Calculated properties

Compound, Space group, System, Theory, Remark, Result
CuZrSiP, P4/nmm, r2SCAN structure, r²SCAN, -, ballistic conductance per area (across the (001) plane) 0.151 ×10¹⁵ S/m²; ballistic conductance per area (across the (100) plane) 0.279 ×10¹⁵ S/m²; ballistic conductance per area (across the (110) plane) 0.245 ×10¹⁵ S/m²; ballistic conductance per area (across the (101) plane) 0.268 ×10¹⁵ S/m²; ballistic conductance per area (across the (111) plane) 0.242 ×10¹⁵ S/m²
amorphous InGaZnO4 quenched at 3 K/ps, -, "In atom (bonded to 5 O; 3.51 Å from the defect) at an O vacancy holding two H (charge +2; as one H on metal and a hydroxyl; the missing O was bonded to 1 In, 1 Ga and 2 Zn; nearest metals Ga at 1.9 Å, Zn at 2.1 Å, Zn at 2.5 Å, In at 2.6 Å and Ga at 3.5 Å)", HSE06 on r2SCAN geometries, "such values missed their lab check, which had only other elements; a learned potential made the glass; includes a lasting rearrangement of the glass", quadrupole coupling C_Q of ¹¹⁵In 186 MHz
Mg-doped antipolar orthorhombic Pbca Hf0.5Zr0.5O2 with 9.38% Mg on the cation sites and 4.69% charge-compensating O vacancies on the O sites, -, "stress-free, one quasi-random Zr15Hf14Mg3O61 cell", r2SCAN+rVV10, -, mean Bader charge of Mg 1.77 e; mean Bader charge of Hf 2.71 e; mean Bader charge of Zr 2.68 e; mean Bader charge of O -1.37 e
an isolated pair of neutral Sn and Cs atoms, -, "lowest electronic state found, relative to the separate atoms", scalar-relativistic CCSD(T), not checked against measurements, interaction energy (1 Å apart) 322.6 eV; interaction energy (1.1 Å apart) 212.1 eV; interaction energy (1.2 Å apart) 143.4 eV; interaction energy (1.3 Å apart) 99.26 eV; interaction energy (1.4 Å apart) 69.86 eV; interaction energy (1.5 Å apart) 49.60 eV
reaction Sc(acac)* → Sc* + acac* on Sc/Si-terminated ScSi(010) (axes c < a < b), -, acac: acetylacetonate, harmonic transition-state theory on r2SCAN+rVV10//rev-vdW-DF2, the same calculation in rev-vdW-DF2 missed its lab check on barriers; the program warned about an electronic state, "log10 of the forward rate constant in s⁻¹ (200 °C) -14.1; log10 of the forward rate constant in s⁻¹ (300 °C) -9.2; log10 of the forward rate constant in s⁻¹ (400 °C) -5.7; log10 of the backward rate constant in s⁻¹ (300 °C, per site at unit coverages) 11.6"
amorphous Al2O3 with 7.2 OH/nm², -, "reaction [C2H5O]* + Ru(EtCp)2 → EtCp* + [C2H5O]Ru(EtCp) (Ru(EtCp)2 = bis(ethylcyclopentadienyl)ruthenium) at a full inhibitor layer of ethanol (bound by EtOH + OH* → C2H5O* + H2O; 5.4 per nm²), 1.11 nm² cell, gas at 10 Pa", transition-state theory on HSE06-D3(BJ)//r2SCAN+rVV10, "not checked against measurements; from a constrained structure, not a true saddle; one patch of a glass that a learned potential made; the slab has a lower form; with estimated vibrations", log10 of the rate constant of the reaction from the adsorbed state in s⁻¹ (250 °C) -37.1
"t-Hf0.5Zr0.5O2 (101) slab in vacuum (P42/nmc, 5 cation layers)", -, "indexed on a 3.6 × 3.6 × 5.2 Å cell, Hf and Zr in alternate planes, with 1 NH3 taken up on each face per 45 Å² cell", PBEsol on r2SCAN+rVV10 geometries, not checked against measurements; it may have no barrier to the lower form; only metastable, "surface energy (mean of both faces, relative to the crystal and free NH3 at 0 K) 0.76 J/m2; energy relative to the bulk monoclinic (P21/c) phase and free NH3 at 0 K 319.3 meV per cation; energy change from the bare film (per NH3 taken up, negative if favorable) -1.298 eV"
amorphous In2O3, -, "O atom (bonded to 4 In; 2.61 Å from the defect) at an O vacancy holding two H (charge 0; as two H on metals; the missing O was bonded to 4 In; nearest metals In at 2.0 Å, In at 2.2 Å, In at 2.3 Å, In at 2.6 Å and In at 3.7 Å)", r²SCAN, not checked against measurements; a learned potential made the glass; with the core hole its sign may differ, initial-state O 1s binding-energy shift (relative to its element's mean in the defect-free film) 0.38 eV; initial-state O 1s binding-energy shift (relative to the same atom without the defect) 0.09 eV
SiHCl3 adsorbed on Si/Ti-terminated Ti5Si3(0001), -, -, rev-vdW-DF2, the program warned about an electronic state, shortest bond from adsorbate Cl to surface Ti 2.37 Å; shortest bond from adsorbate Si to surface Ti 2.49 Å; shortest bond from adsorbate H to surface Ti 1.84 Å; longest Cl-Si bond length within the adsorbate 2.47 Å; Si-H bond length within the adsorbate 1.63 Å
HfPdGe, P21/m, "r2SCAN structure, axes b < a < c", PBEsol + Boltzmann transport with a constant mean free path, the same calculation in r2SCAN missed its lab check; so anisotropic that a polycrystal's value can lie far from the mean, apparent carrier density from the size of the mean Hall coefficient at 295 K 0.766 ×10²² cm⁻³; Hall mobility at 295 K per nm of mean free path 1.65 cm²/(V s)
NO(ads) → N(ads) + O(ads) on Ir(111) with 9.7 O atoms per nm² preadsorbed, -, 1.03 nm² cell, harmonic transition-state theory on rev-vdW-DF2, "this method missed its lab check on clean surfaces' barriers; the layer rearranges into a higher form than its reference, and a lower one may exist; the barrier may be too high, as the path starts above the reactants' lowest state; the search may have missed a lower arrangement of the layer", "log10 of the forward rate constant in s⁻¹ (200 °C) -11.2; log10 of the forward rate constant in s⁻¹ (300 °C) -7.1; log10 of the forward rate constant in s⁻¹ (400 °C) -4.3; log10 of the backward rate constant in s⁻¹ (300 °C, per site at unit coverages) 2.0"
hexafluoroacetylacetone (enol) adsorbed on bare Cu2O(111), -, "coverage 0.81 per nm², intact", HSE06-D3//r2SCAN+rVV10, "not checked against measurements; at best metastable, as a reacted form is lower in r2SCAN+rVV10", adsorption energy (negative if bound) -1.31 eV
gaseous GaEt3(PMe3), -, -, PBE0-D3(BJ), -, dipole moment 4.52 D; HOMO energy -6.16 eV; theoretical HOMO-LUMO gap 5.73 eV; zero-point energy 808.8 kJ/mol; standard entropy at 298 K 585 J/(mol K); harmonic wavenumber of the strongest infrared band 3070 cm-1
amorphous oxide with a metal composition of In:Ga:Zn = 3:1:1, -, "H atom (of a hydroxyl; nearest O at 1.005 and 1.50 Å; its O has Zn at 2.14 Å (which has 4 O), In at 2.16 Å (6 O), In at 2.22 Å (6 O)) at interstitial H (charge -1; as a hydroxyl; nearest metals Zn at 2.5 Å, Ga at 2.5 Å, Zn at 2.5 Å, In at 2.6 Å and In at 2.8 Å)", r²SCAN, "such values missed their lab check, which had only other elements; a learned potential made the glass; it may ionize in a larger cell; metals trap two of the electrons, and in HSE06 such forms are almost never as stable as charge +1; includes a lasting rearrangement of the glass", quadrupole coupling C_Q of ²H 0.177 MHz; field-gradient asymmetry η 0.06
freestanding monolayer h-BN with CH3 at the N site, -, -, rev-vdW-DF2, the same atoms are lower as another defect; the conduction band edge is a weakly bound state; such values missed their lab check, transition level below conduction band (+2/0) 5.83 eV; transition level below conduction band (0/-2) -0.57 eV
gas-phase dissociation BCl3(NCMe) → BCl2(NCMe) + Cl, -, NCMe: acetonitrile, r2SCAN-D4//ωB97X-D3(BJ), not checked against measurements, bond dissociation energy at 0 K 3.42 eV
"4-atom Mo cluster on hydroxylated monoclinic HfO2(-111), with 2.3 terminal OH and 2.3 bridging OH per nm²", -, lowest heaped or upright form, r2SCAN+rVV10, -, shortest Mo-Mo distance within the cluster 2.15 Å; shortest distance to a surface O atom 2.15 Å; net Bader charge on the cluster 0.76 e; net Hirshfeld spin moment on the cluster 0.0 μB; adhesion energy against the free cluster frozen in this shape (positive if bound) 5.78 eV
3C-SiC, -, Mg dopant on a Si site, r2SCAN with HSE06 band edges + a polaron self-interaction correction, may be too deep, transition level above valence band (-1/-2) 1.38 eV; transition level below conduction band (-1/-2) 0.84 eV
reactant complex (RC) of the protolysis WF6(g) + N2H4(g) → W(NH2NH)F5(g) + HF(g), -, singlet, ωB97X-D3(BJ), -, H-F distance (bond that the reaction forms) 2.22 Å; H-F Mayer bond order (bond that the reaction forms) 0.00
NiSi2, -, "open [11-2] step on the (111) surface, fluorite structure, unreconstructed, terrace ending in a whole Si-Ni-Si layer, one layer high, from the vicinal (132) surface with terraces 7.6 Å wide, lowest-energy edge termination in PBEsol at midway chemical potentials, whose least coordinated atom is Si with 5 neighbours, stoichiometric", r2SCAN+rVV10 on rescaled PBEsol geometries, such dipoles came out smaller than the few measured ones, step dipole moment per period (positive if it lowers the work function) -0.334 D
amorphous In-Ga-Zn oxide (In:Ga:Zn = 1:3:2), -, "36 Ga atoms, defect-free, quenched sample 7", r²SCAN, not checked against measurements; a learned potential made the glass, standard deviation over atoms of the initial-state Ga 1s shift 0.20 eV; lowest initial-state Ga 1s binding-energy shift (relative to their mean) -0.39 eV; highest initial-state Ga 1s binding-energy shift (relative to their mean) 0.46 eV
pair of neutral Ne and Na atoms in vacuum, -, "lowest electronic state found, spin-unrestricted", scalar-relativistic r2SCAN, -, net number of unpaired spins (1.4 Å apart) 1; net number of unpaired spins (1.5 Å apart) 1; net number of unpaired spins (1.6 Å apart) 1; net number of unpaired spins (1.8 Å apart) 1; net number of unpaired spins (2 Å apart) 1; net number of unpaired spins (2.2 Å apart) 1
Cu, Fm-3m, Mo substituting for Cu at the (111) coherent twin boundary, r²SCAN, not checked against measurements, "segregation energy (on the site nearest the fault plane, negative if bound) 0.076 eV; segregation energy (on the lowest site near the fault, negative if bound) -0.010 eV"
the gas-phase dissociation NiF(dmamp)⁻ → NiF⁻ + dmamp, -, dmamp: 1-dimethylamino-2-methyl-2-propoxo, ωB97M-V//ωB97X-D3(BJ), not checked against measurements; a ground state's spin is unsure; an electronic state is unsure, dissociation energy at 0 K 3.94 eV